Calculated properties

[DFT (r2SCAN)] tetragonal WB (I4_1/amd): magnetization M = 0.00 Bohr magnetons per atom
[r²SCAN+U] monoclinic Ti2YO5 (Cc): magnetization M = 0.00 Bohr magnetons per atom
[r²SCAN+rVV10] monoclinic Sn2HgCu2O4 (Pm): magnetization M = 0.00 Bohr magnetons per atom
[DFT (r2SCAN)] triclinic Ca2GaC2N5 (P1): magnetization M = 0.00 Bohr magnetons per atom
[r²SCAN+rVV10] monoclinic BeMgSe2 (P2/m): magnetization M = 0.00 Bohr magnetons per atom
[r²SCAN+rVV10] Sc2Si5Sb3 (Cmcm): magnetization M = 0.00 Bohr magnetons per atom
[DFT (r2SCAN)] tetragonal RhMn2Ge (I-4m2): magnetization M = 0.00 Bohr magnetons per atom
[HSEsol] CsPaTe3 (Pm-3m): magnetization M = 0.00 Bohr magnetons per atom